1. N replacing O near the interface of an amorphous Al₂O₃ layer on amorphous InGa₃Zn₂O₈, 6.3 Å from interface 1 in a-InGa₃Zn₂O₈, coordinated by 1 Ga, 2 In and 1 Zn: hybrid DFT (HSE06) (remark: one site in one model; a metastable level; the glass itself may hold the carrier; this method missed its lab check) transition level above valence band of amorphous InGa3Zn2O8 (0/-1) 1.99 eV, transition level below conduction band of amorphous InGa3Zn2O8 (0/-1) 0.87 eV, transition level above valence band of amorphous Al2O3 (0/-1) 1.77 eV, transition level below conduction band of amorphous Al2O3 (0/-1) 3.67 eV
2. N replacing O near the interface of an amorphous HfO₂ layer on amorphous InGa₃Zn₂O₈, 0.6 Å from interface 1 in a-InGa₃Zn₂O₈, coordinated by 1 Ga, 1 Hf and 1 Zn: HISS (remark: one site in one model; a metastable level in HSE06; the glass itself may hold the carrier; includes a wider rearrangement of the stack; not converged with the cell's size; the same calculation in HSE06 missed its lab check) transition level above valence band of amorphous InGa3Zn2O8 (+1/0) 3.47 eV